First-principles data

CaCu5 (P6/mmm) by PBEsol -> formation enthalpy -0.1 eV per atom